Simulation summary

1. Ti2AlC (space group P63/mmc), O trapped at a vacancy of C: r2SCAN+rVV10 on rescaled r2SCAN geometries (remark: not checked against measurements) log10 of the vacancies per host atom needed to trap half of the O (100 °C) -41.1, log10 of the vacancies per host atom needed to trap half of the O (400 °C) -23.0, log10 of the vacancies per host atom needed to trap half of the O (800 °C) -14.6
2. amorphous Al2O3 with 7.2 OH per nm², reaction O-H* + AlMe2(OiPr) → O-AlMe(OiPr)* + CH4 (AlMe2(OiPr) = isopropoxodimethylaluminium) at a full inhibitor layer of aniline (bound by aniline + OH* → C6H6N* + H2O; 4.5 per nm²), less one molecule per cell,, 1.11 nm² cell, gas at 10 Pa: transition-state theory on optB88-vdW//r2SCAN+rVV10 (remark: not checked against measurements; an unconfirmed saddle; one patch of a glass that a learned potential made; other bonds change too; the slab has a lower form; with estimated vibrations) log10 of the net rate per site in s⁻¹, ignoring competing reactions (150 °C) -1.3, log10 of the net rate per site in s⁻¹, ignoring competing reactions (250 °C) -2.3, log10 of the net rate per site in s⁻¹, ignoring competing reactions (350 °C) -3.0
3. hydrogen interstitial (H_i) in the vicinity of the monolayer WSe2/a-HfO2 interface, 0.4 Å into the monolayer WSe2 from interface 1, bonded to 1 O at charge +1, bonded to 1 Hf at charge -1: HSE06+D3(BJ) (remark: one site in one model; this method missed its lab check) isotropic W-183 hyperfine coupling of the atom with the most spin (charge state 0) 44.8 MHz
4. HfCo2Si2 (space group I4/mmm, No. 139), structure optimized with r2SCAN: DFT (PBEsol) ballistic conductance per area (across the (001) plane) 0.778 ×10¹⁵ S/m², ballistic conductance per area (across the (100) plane) 0.521 ×10¹⁵ S/m², ballistic conductance per area (across the (110) plane) 0.502 ×10¹⁵ S/m², ballistic conductance per area (across the (101) plane) 0.559 ×10¹⁵ S/m², ballistic conductance per area (across the (111) plane) 0.530 ×10¹⁵ S/m²
5. substitutional P at the Ru site of the Σ5 (210)[001] symmetric tilt grain boundary in CsCl-type RuAl, solute coverage of one atom per 1.19 nm²: DFT (r2SCAN) (remark: not checked against measurements; the host has moments that may be an artifact) Rice-Wang change in the work of separation per solute atom (negative if embrittling) (solute at its most stable site on either fracture surface) -1.20 eV, change in the work of separation per area (solute at its most stable site on either fracture surface) -0.16 J/m², free-surface segregation energy from a substitutional site in bulk RuAl (negative if bound) (solute at its most stable site on either fracture surface) -3.88 eV
6. InGaZnO4 quenched into the amorphous state at 3 K ps⁻¹, Ga atom (bonded to 4 O; 2.96 Å from the defect) at an O vacancy (charge +2; the missing O was bonded to 2 In and 2 Ga; nearest metals Ga at 2.0 Å, Ga at 2.3 Å, In at 2.5 Å, In at 2.5 Å and Ga at 3.0 Å): HSE06 on r2SCAN geometries (remark: such values missed their lab check; a learned potential made the glass) quadrupole coupling C_Q of ⁷¹Ga 16.2 MHz
7. cubic TiBr4: RPBE//rev-vdW-DF2 (remark: not checked against measurements) harmonic free energy of formation at 200 °C (from solid Ti and Br2 gas at 1 bar) -0.960 eV/atom, harmonic free energy of formation at 300 °C (from solid Ti and Br2 gas at 1 bar) -0.905 eV/atom, harmonic free energy of formation at 400 °C (from solid Ti and Br2 gas at 1 bar) -0.851 eV/atom
8. Si-doped t-ZrO2 (P42/nmc, 6.25% Si on cation sites), Zr30Si2O64 SQS supercell, one configuration, matched to the polar phase's (111) plane at -2% biaxial strain, own lowest-energy orientation: DFT (LDA) (remark: the same calculation in r2SCAN+rVV10 missed its lab check; functionals disagree widely) mean static permittivity (at fixed strain) 41.0, static permittivity normal to the film (at fixed strain, with its fourfold axis at about 55° to the film's normal) 50.5, lowest principal static permittivity (at fixed strain) 20.7, middle principal static permittivity (at fixed strain) 35.6, highest principal static permittivity (at fixed strain) 66.7
9. [Ce(H2O)9]⁴⁺(aq), tricapped trigonal prismatic, singlet: B3LYP-D4/C-PCM with no outer waters O-H bond length of the most positive H 0.973 Å, zero-point energy 577.0 kJ/mol, coordination number of Ce 9
10. OH-covered Cu2O(100) (5.6 bridging OH per nm²), a model for native Cu oxide, reaction RuCpEt(CO)2 → Ru(C5H5)(CO)2* + Et* (RuCpEt(CO)2 = dicarbonyl(cyclopentadienyl)(ethyl)ruthenium), 1.43 nm² supercell, gas pressure 10 Pa: transition-state theory on HSE06-D3(BJ)//r2SCAN+rVV10 (remark: r2SCAN+rVV10 missed its lab check on sticking probabilities; the saddle covers only part of the step; with estimated vibrations) log10 of the rate constant of the reaction from the adsorbed state in s⁻¹ (250 °C) -5.2
11. polar orthorhombic (Pca21) HfO2 with Ga on 12.5% of the cation sites and Nb on 12.5% of the cation sites, stress-free, one quasi-random Hf24Ga4Nb4O64 cell, single domain, axis 1 the long one and 3 along the polarization as counted from fluorite: r2SCAN+rVV10 (remark: not checked against measurements; functionals disagree widely) piezoelectric constant e33 -1.86 C/m²
12. amorphous indium gallium zinc oxide with an atomic ratio of In:Ga:Zn = 1:1:4, O atom (bonded to 4 Zn; 3.90 Å from the defect) at interstitial H (charge +1; as a hydroxyl; nearest metals Zn at 2.4 Å, Zn at 2.4 Å, Zn at 2.5 Å, Zn at 2.7 Å and Zn at 2.8 Å): HSE06 on r2SCAN geometries (remark: such values missed their lab check; a learned potential made the glass) quadrupole coupling C_Q of ¹⁷O 2.98 MHz
13. H-precovered Mo(110) (10.7 H per nm²) with adsorbed MoOF4, 1.12 nm² of surface per periodic cell: RPBE//rev-vdW-DF2 (remark: the same calculation in rev-vdW-DF2 missed its lab check on clean surfaces; it may split as it lands) change in adsorption energy from the clean surface (positive if weaker) 0.67 eV
14. a-In-Ga-O (cation ratio In:Ga = 1:5), Ga atom (neighbours O at 1.82, 1.87, 1.90 and 1.92 Å; nearest metal Ga at 2.80 Å; 2.12 Å from the defect) at an O vacancy (charge +2; the missing O was bonded to 3 Ga; nearest metals Ga at 1.7 Å, Ga at 2.1 Å, Ga at 2.2 Å, Ga at 2.4 Å and Ga at 3.2 Å): r2SCAN ΔSCF (remark: not checked against measurements; a learned potential made the glass; without the cell's charged background, about 0.2 eV higher per unit of positive charge) core-level Ga 2p binding-energy shift (relative to its element's mean in the defect-free film) 0.86 eV
15. (001)-oriented SrRuO3/P4mm-PbTiO3/SrRuO3 heterostructure with RuO2-terminated electrodes under short-circuit boundary conditions, 17 cation planes thick, ending in PbO, cubic perovskite SrRuO3 strained to fit the film, abrupt single-domain model, with Sr in place of all the outermost cations at its top interface, at the top electrode: TASK on r2SCAN+rVV10 geometries (remark: the same calculation in r2SCAN+rVV10 missed its lab check; carriers spilled into the film in r2SCAN+rVV10, so barriers and fields reflect a pinned band edge, not the interface; sensitive to spin; a band edge is near the Fermi level in r2SCAN+rVV10, so carriers may spill into the film; includes any change in the interface's bonding) change in the electron barrier on polarization switching (pointing away from the electrode minus toward it) 2.20 eV
16. (31-40)-oriented 180° domain wall in BeO with the wurtzite structure, kinked IDB*, kink spacing 3½ cells, migrating by kink motion, -2% biaxial strain perpendicular to the polar axis: r2SCAN+rVV10 (remark: this method missed its lab check) expansion across the wall 2 pm
17. gaseous ZnMe2(NCMe), name: (acetonitrile)dimethylzinc: ωB97X-D3(BJ) zero-point energy 3.187 eV
18. pyridine adsorbed on bare AlN(10-10), 1.08 intact molecules per nm²: RPBE-D3//r2SCAN+rVV10 (remark: not checked against measurements) adsorption energy (negative if bound) -1.76 eV
19. N substituting for O in a stack of amorphous Al2O3 sandwiched between W(110) electrodes, with 6.2 nm⁻² of excess O, 8.8 angstrom from the electrode's outer atomic plane at interface no. 1, inside non-crystalline Al2O3, bonding partners 3 Al, 8.8×10¹³ per square centimetre: DFT (r2SCAN) (remark: one site in one model; includes another atom's leaving its site; unstable Bader basins) number of Bader electrons that the electrode gains from the defect -0.44, Bader charge of the N atom -2.45 e
20. ligand-exchange pathway from ScCl3 + SiH2I2 to ScCl2I + SiH2ClI in the gas phase: ωB97X-D3(BJ) activation entropy at 298 K and 1 bar (from separated reactants, singlet path) -171.4 J/(mol K), zero-point contribution to the activation enthalpy (from separated reactants, singlet path) 3.2 kJ/mol
21. Rh(111) carrying one adatom, simulation cell with a 1.55 nm² cross-section parallel to the surface: r2SCAN+rVV10 (remark: r2SCAN+rVV10's magnetism here may be an artefact) work function 4.85 eV
22. interstitial hydrogen close to the interface between pseudomorphic Al0.25Ga0.75N and GaN(0001), 0.1 Å into the Al0.25Ga0.75N from interface 2, the N face, (000-1), of GaN against Al0.25Ga0.75N, bonded to 1 Ga + 1 N at charge +1, bonded to 1 Al + 2 Ga at charge -1: hybrid DFT (HSE06) (remark: one site in one model; its depth differs with its charge; this method missed its lab check) transition level above valence band of GaN (+1/-1) 2.76 eV, transition level below conduction band of GaN (+1/-1) 0.46 eV, transition level above valence band of Al0.25Ga0.75N (+1/-1) 2.97 eV, transition level below conduction band of Al0.25Ga0.75N (+1/-1) 0.75 eV
23. hydroxylated ZrO2 (monoclinic) (-111), 4.5 bridging OH/nm^2, reaction O-Zr(NEtMe)3* + H2O → O-Zr(NEtMe)2(OH)* + HNEtMe (co-reactant's ligand exchange; following O-H* + Zr(NEtMe)4 → O-Zr(NEtMe)3* + HNEtMe; the grafted Zr is bonded to two O of the surface), cell cross-section 1.33 nm² parallel to the surface: transition-state theory on ωB97M-V//r2SCAN+rVV10 (remark: r2SCAN+rVV10 missed its lab check on barriers; the barrier may be largely the molecule's release from another site) log10 of the rate of crossing the barrier in s⁻¹ (from the gas at 1 Torr, per free site, 300 °C) 2.5, log10 of the rate of crossing the barrier in s⁻¹ (from the gas at 1 Torr, per free site, 400 °C) 2.4, log10 of the rate constant of crossing the barrier in s⁻¹ (from the adsorbed state, 100 °C) -1.1, log10 of the rate constant of crossing the barrier in s⁻¹ (from the adsorbed state, 200 °C) 1.8, log10 of the rate constant of crossing the barrier in s⁻¹ (from the adsorbed state, 300 °C) 3.8, log10 of the rate constant of crossing the barrier in s⁻¹ (from the adsorbed state, 400 °C) 5.1
24. one Ti atom on free-standing pristine hexagonal bilayer SiO2, at the transition state for passing through: r2SCAN+rVV10 deformation energy of the sheet 0.36 eV
25. gas-phase reaction e + SnHI3 → SnHI2 + I⁺ + 2e: r2SCAN-D4//ωB97X-D3(BJ) (remark: not checked against measurements) thermochemical threshold energy at 0 K 12.77 eV
26. a Ge dangling bond (backed by three O) near the interface of GeO2 on Ge(001), 3.7 Å into the amorphous GeO2 from interface 2, total charge +1, reaction: Ge-H + H on an anion → bare Ge + H2: DFT (r2SCAN) (remark: one path at one site in one model; the end is hardly a minimum; not checked against measurements) reverse barrier 0.02 eV, reaction energy (final less initial state) 1.35 eV
27. gas-phase reaction Ru(vtms)(CO)4 → Ru(CO)4 + SiMe3(vinyl), vtms: vinyltrimethylsilane: r2SCAN-D4//PBE0-D3(BJ) (remark: this method missed its lab check) bond dissociation enthalpy at 298 K 131.4 kJ/mol
28. the reaction Mo(C6H6)* → Mo* + C6H6* on Si-terminated Mo3Si(110): RPBE//rev-vdW-DF2 (remark: a much lower path may exist; DFT didn't follow the whole path) activation barrier from the adsorbed reactant 2.87 eV
29. Si–H bond oxidation by peracetic acid (PAA) in water for the Si(GeH3)2F-H cluster model of SiGe, 3 extra explicit H2O, [etchant] = 1 M, multistep oxidation pathway: ωB97M-V/SMD//B3LYP-D4 (remark: this method missed its lab check) gas-phase electronic part of the Gibbs energy barrier at 25 °C 67.3 kJ/mol, continuum solvation part of the Gibbs energy barrier at 25 °C -26.0 kJ/mol, zero-point part of the Gibbs energy barrier at 25 °C -2.1 kJ/mol, thermal enthalpy part of the Gibbs energy barrier at 25 °C 1.0 kJ/mol, entropic (-TΔS) part of the Gibbs energy barrier at 25 °C 51.9 kJ/mol
30. gas-phase dissociation SnMe2(NH2) → SnMe(NH2) + CH3: B2GP-PLYP-D3(BJ)//ωB97X-D3(BJ) (remark: not checked against measurements) bond dissociation energy at 0 K 1.13 eV
31. gaseous S3, name: trisulfur: ωB97M-V//ωB97X-D3(BJ) vertical ionization energy 9.67 eV, adiabatic electron affinity 2.51 eV
32. gaseous W(CO)3⁻, doublet, anion of: tricarbonyltungsten: ωB97X-D3(BJ) W-C distance (center to ligand) 1.915 Å, C-W-C angle 84 degrees